DFT results

Q: What does DFT-r2SCAN give for neutral F at an interstitial site in WTi3O8 (space group Pmm2) (supercell size: 24 atoms)?
A: The maximum atomic displacement in the host lattice is 0.579 angstrom.

Q: What does DFT-r2SCAN give for neutral B at an interstitial site in Ti5Mo3 (space group Pmm2) (supercell size: 32 atoms)?
A: The maximum atomic displacement in the host lattice is 0.349 angstrom.

Task: estimate the DFT-r2SCAN result for a neutral Mn interstitial in InMnVF6 (space group P312) (27-atom cell).
Answer: maximum atomic displacement in the host lattice 0.385 angstrom

Task: estimate the DFT-HSE06 result for neutral interstitial Cd in BaCdOSe (space group P63mc) (supercell size: 32 atoms).
Answer: maximum atomic displacement in the host lattice 0.244 angstrom

Task: estimate the DFT-r2SCAN result for neutral Li at an interstitial site in SrCoSeO6 (space group P312) (supercell size: 27 atoms).
Answer: maximum atomic displacement in the host lattice 0.128 angstrom

Q: What does DFT-r2SCAN give for neutral interstitial Mg in Mg3InAlO6 (space group R3m) (supercell size: 33 atoms)?
A: The maximum atomic displacement in the host lattice is 1.037 angstrom.

Q: What does DFT-r2SCAN give for neutral interstitial Al in InAlSb2 (space group Pm) (supercell size: 48 atoms)?
A: The maximum atomic displacement in the host lattice is 0.272 angstrom.

Task: estimate the DFT-r2SCAN result for neutral O at an interstitial site in Y8As4PSe3 (space group R-3m) (supercell size: 32 atoms).
Answer: maximum atomic displacement in the host lattice 0.299 angstrom

Q: What does DFT-r2SCAN give for the neutral Al vacancy (site 5 of 7) in CoAl3 (space group P-1) (supercell size: 32 atoms)?
A: The maximum atomic displacement in the host lattice is 1.564 angstrom.

Q: What does DFT-r2SCAN give for a neutral V interstitial in RbCaVCl6 (space group P312) (27-atom cell)?
A: The maximum atomic displacement in the host lattice is 0.377 angstrom.

Task: estimate the DFT-r2SCAN result for neutral interstitial Ti in Sc14HfTi (space group Amm2) (supercell size: 32 atoms).
Answer: maximum atomic displacement in the host lattice 0.577 angstrom

Q: What does DFT-PBEsol give for neutral interstitial Sn in Pb3SnS4 (space group Pmm2) (supercell size: 32 atoms)?
A: The maximum atomic displacement in the host lattice is 1.355 angstrom.

Task: estimate the DFT-PBEsol result for neutral H at an interstitial site in FeIr7 (space group Fm-3m) (supercell size: 32 atoms).
Answer: maximum atomic displacement in the host lattice 0.079 angstrom

Q: What does DFT-r2SCAN give for neutral interstitial Pd in Ba8Pd3Cu (space group R-3m) (supercell size: 24 atoms)?
A: The maximum atomic displacement in the host lattice is 0.141 angstrom.

Q: What does DFT-r2SCAN give for a neutral F interstitial in cubic BaZrO3 (space group Pm-3m) (40-atom cell)?
A: The maximum atomic displacement in the host lattice is 0.809 angstrom.

Task: estimate the DFT-r2SCAN result for neutral interstitial Ir in Y3Sc3IrTe2 (space group P31m) (supercell size: 27 atoms).
Answer: maximum atomic displacement in the host lattice 1.309 angstrom

Q: What does DFT-r2SCAN give for a neutral Se interstitial in CaLa3Se4 (space group Cmmm) (32-atom cell)?
A: The maximum atomic displacement in the host lattice is 0.330 angstrom.

Q: What does DFT-r2SCAN give for neutral interstitial O in BaRhBiO6 (space group P312) (supercell size: 27 atoms)?
A: The maximum atomic displacement in the host lattice is 0.657 angstrom.

Task: estimate the DFT-r2SCAN result for neutral interstitial Ag in Y3AgIn3Ge2 (space group P31m) (supercell size: 27 atoms).
Answer: maximum atomic displacement in the host lattice 0.468 angstrom

Q: What does DFT-PBEsol give for a neutral B vacancy in La4B2N5 (space group C2/m) (33-atom cell)?
A: The maximum atomic displacement in the host lattice is 0.399 angstrom.

Task: estimate the DFT-r2SCAN result for neutral N at an interstitial site in Mg14InSn (space group P4/mmm) (supercell size: 32 atoms).
Answer: maximum atomic displacement in the host lattice 0.106 angstrom

Q: What does DFT-r2SCAN give for a neutral Rb interstitial in Rb2GeAs2 (space group Ibam) (30-atom cell)?
A: The maximum atomic displacement in the host lattice is 0.576 angstrom.

Q: What does DFT-r2SCAN give for neutral F at an interstitial site in Ba4P2S (space group I41/amd) (supercell size: 28 atoms)?
A: The maximum atomic displacement in the host lattice is 0.356 angstrom.

Q: What does DFT-r2SCAN give for neutral N at an interstitial site in BaSr (space group P63/mmc) (supercell size: 36 atoms)?
A: The maximum atomic displacement in the host lattice is 0.385 angstrom.

Q: What does DFT-r2SCAN give for neutral interstitial Hg in Hg2SSe (space group I-42d) (supercell size: 32 atoms)?
A: The maximum atomic displacement in the host lattice is 1.585 angstrom.

Task: estimate the DFT-r2SCAN result for neutral Xe at an interstitial site in PtSnS (space group Pca21) (supercell size: 24 atoms).
Answer: maximum atomic displacement in the host lattice 2.683 angstrom

Q: What does DFT-HSE06 give for neutral H at an interstitial site in LiScAs2O7 (space group C2) (supercell size: 33 atoms)?
A: The maximum atomic displacement in the host lattice is 0.571 angstrom.

Q: What does DFT-r2SCAN give for a neutral Pt interstitial in La3Pt4Ge4 (space group Immm) (33-atom cell)?
A: The maximum atomic displacement in the host lattice is 0.445 angstrom.

Q: What does DFT-r2SCAN give for a neutral Na interstitial in NaN3 (space group R-3m) (32-atom cell)?
A: The maximum atomic displacement in the host lattice is 0.258 angstrom.

Q: What does DFT-r2SCAN give for the neutral O vacancy in BaSnO3 (space group R-3) (supercell size: 40 atoms)?
A: The maximum atomic displacement in the host lattice is 0.511 angstrom.

Task: estimate the DFT-r2SCAN result for neutral interstitial Ba in BaAu3Si (space group I4mm) (supercell size: 25 atoms).
Answer: maximum atomic displacement in the host lattice 1.474 angstrom

Q: What does r2SCAN+rVV10 give for a neutral Mo-on-Se antisite in MoVS2Se2 (space group P-6m2) (24-atom cell) (remark: doubtful)?
A: The maximum atomic displacement in the host lattice is 0.190 angstrom.